Computed values

compound  functional  D(E) averaged from about 0.2 eV below to about 0.2 eV above E_F [states/eV per atom]
Cr3Si-type GeV3  r2SCAN meta-GGA  1.416